Computed values

At the DFT-PBE level, zinc-blende ZnS (F-43m) (+2.4% biaxial strain in the (001) plane) shows a mh* (harmonic average over directions) of 0.368 mₑ. In the lab, unstrained ZnS (zincblende, F-43m) shows a hole mass of 0.59 m_e (300 K).
At the GLLB-SC level, CLiNO (R3m) (remark: doubtful) shows a mh* (harmonic average over directions) of 2.555 mₑ.
According to PBEsol+D3(BJ), rock-salt SrO (Fm-3m) (+1% biaxial strain in the (111) plane, other dimensions held) has a mh* (harmonic average over directions) of 0.816 mₑ, a strain energy Es of 2.281 meV per atom and a mean biaxial stress (tension positive) of 2.309 GPa.
According to WC, cubic BAs (F-43m) (-1.2% biaxial strain in the (111) plane) has a mh* (harmonic average over directions) of 0.233 mₑ.
According to r2SCAN+rVV10, InN3Sc2 (I4/mmm) (remark: doubtful) has a mh* (harmonic average over directions) of 0.492 mₑ.
According to PBE+rVV10L, MgZnO2 (P-4m2) (-2% biaxial strain in the (100) plane) has a mh* (harmonic average over directions) of 0.817 mₑ, a strain energy Es of 6.581 meV per atom and a mean biaxial stress (tension positive) of -4.121 GPa.
According to DFT (LDA), rock-salt sodium bromide (Fm-3m) (-1.5% biaxial strain parallel to (110)) has a mh* (harmonic average over directions) of 0.956 mₑ, a strain energy Es of 1.794 meV per atom and a mean biaxial stress (tension positive) of -0.796 GPa.
According to DFT-PBEsol, AlBN2 (P3m1) (uniaxially strained by -0.75% along [1-100]) has a mh* (harmonic average over directions) of 0.840 mₑ, a polycrystalline shear modulus in the Voigt-Reuss-Hill approximation of 145.3 GPa, a VRH Young's modulus of 366.5 GPa, a strain energy Es of 0.550 meV per atom and a uniaxial stress (+ tensile, − compressive) of -2.819 GPa.
At the DFT (LDA) level, zinc-blende aluminium arsenide (under an applied pressure of 6 GPa) shows a mh* (harmonic average over directions) of 0.252 mₑ.
According to DFT-r2SCAN, Cs2NaYCl6 (Fm-3m) (remark: doubtful) has a mh* (harmonic average over directions) of 1.819 mₑ.
At the PBE+D3(BJ) level, ZnO (zinc monoxide) (F-43m) (uniaxially strained by +1.2% along [110]) shows a mh* (harmonic average over directions) of 0.342 mₑ, a strain energy Es of 0.527 meV per atom and a uniaxial stress (+ tensile, − compressive) of 1.258 GPa. Experimentally, unstrained ZnO (wurtzite, P63mc) has a hole mass of 0.59 m_e.
According to PBE+D3, berndtite (stannic sulfide) (P-3m1) (+2% equibiaxial strain in (0001), other strain components zero) has a mh* (harmonic average over directions) of 0.399 mₑ, a strain energy Es of 8.439 meV per atom and a mean biaxial stress (tension positive) of 2.771 GPa.
According to RPBE, zinc-blende cadmium(II) selenide (F-43m) has a mh* (harmonic average over directions) of 0.167 mₑ. As measured, CdSe (P63mc) has a hole mass of 0.6 m_e (density-of-states).
At the DFT-PBEsol level, AlBP2 (P3m1) shows a mh* (harmonic average over directions) of 0.408 mₑ.
According to r2SCAN+D3(BJ), Al3InP4 (P-4m2) has a mh* (harmonic average over directions) of 0.336 mₑ.
According to DFT-r2SCAN, rock-salt caesium bromide (Fm-3m) (remark: doubtful) has a mh* (harmonic average over directions) of 1.480 mₑ.
At the DFT (LDA) level, β-strontium carbodiimide (+0.8% biaxial strain parallel to (0001)) shows a mh* (harmonic average over directions) of 0.781 mₑ, a strain energy Es of 0.630 meV per atom and a mean biaxial stress (tension positive) of 0.763 GPa.
At the DFT (LDA) level, In2SSe (R3m) shows a mh* (harmonic average over directions) of 0.206 mₑ, a polycrystalline shear modulus in the Voigt-Reuss-Hill approximation of 17.35 GPa, a VRH Young's modulus of 44.03 GPa, an elastic stiffness coefficient c11 of 78.73 GPa and an elastic stiffness coefficient c12 of 26.05 GPa.
According to DFT-PBEsol, delafossite silver indium oxide (R-3m) (+3.6% biaxial strain parallel to (0001)) (remark: doubtful: the gap is so narrow that the bands may be inverted) has a mh* (harmonic average over directions) of 1.808 mₑ.
According to DFT-PBEsol, zinc-blende ZnTe (uniaxially strained by +3% along [111]) has a mh* (harmonic average over directions) of 0.181 mₑ, a polycrystalline shear modulus in the Voigt-Reuss-Hill approximation of 23.89 GPa, a VRH Young's modulus of 61.34 GPa, a strain energy Es of 5.258 meV per atom and an isotropic Poisson ratio (VRH) of 0.284. Experiment gives unstrained ZnTe (F-43m) a hole mass of 0.68 m_e, a shear modulus of 23.5 GPa, a Young's modulus of 61.1 GPa and a Poisson's ratio of 0.3.
According to DFT-r2SCAN, AlGaP2 (P-4m2) (-2% biaxial strain parallel to (001)) has a mh* (harmonic average over directions) of 0.294 mₑ, a strain energy Es of 7.652 meV per atom and a mean biaxial stress (tension positive) of -3.066 GPa.
According to DFT-r2SCAN, zinc-blende aluminum monophosphide (+1% equibiaxial strain in (001), other strain components zero) has a mh* (harmonic average over directions) of 0.361 mₑ, a strain energy Es of 2.544 meV per atom and a mean biaxial stress (tension positive) of 1.973 GPa.
According to PBEsol+D3(BJ), LiZnP (lithium zinc phosphide) (F-43m) (under an applied pressure of 4 GPa) has a mh* (harmonic average over directions) of 0.226 mₑ.
According to DFT-PBEsol, CaAlSiH (P3m1) (-2% biaxial strain in the (0001) plane) (remark: doubtful: the gap is so narrow that the bands may be inverted) has a mh* (harmonic average over directions) of 0.280 mₑ.
According to vdW-DF2, α-B (R-3m) (-3% biaxial strain in the (0001) plane, other dimensions held) has a mh* (harmonic average over directions) of 0.268 mₑ. When unstrained B (β-rhombohedral, R-3m) is measured, the hole mass is 1.8 m_e.
At the GLLB-SC level, CaMg2Sb2 (P-3m1) (under an applied pressure of 3 GPa) shows a mh* (harmonic average over directions) of 0.257 mₑ.
According to DFT-PBEsol, La2O2Se (lanthanum oxyselenide) (P-3m1) (uniaxially strained by +0.75% along [0001]) has a mh* (harmonic average over directions) of 0.926 mₑ, a strain energy Es of 0.412 meV per atom and a uniaxial stress (+ tensile, − compressive) of 0.958 GPa.
According to DFT (LDA), Ca4TeS3 (Pm-3m) has a mh* (harmonic average over directions) of 0.372 mₑ.
At the LAK level, chalcopyrite silver gallium ditelluride shows a mh* (harmonic average over directions) of 0.191 mₑ.
At the DFT-PBEsol level, K2NiF4-type Cs2CdCl4 (I4/mmm) shows a mh* (harmonic average over directions) of 0.755 mₑ.
According to DFT-PBEsol, tetragonal rutile tin(IV) oxide (+1.5% biaxial strain parallel to (001)) has a mh* (harmonic average over directions) of 1.450 mₑ, a strain energy Es of 4.530 meV per atom and a mean biaxial stress (tension positive) of 4.054 GPa.
At the DFT-r2SCAN level, GeSi3 (P3m1) (+1.6% biaxial strain parallel to (0001)) shows a mh* (harmonic average over directions) of 0.202 mₑ, a strain energy Es of 7.222 meV per atom and a mean biaxial stress (tension positive) of 3.514 GPa.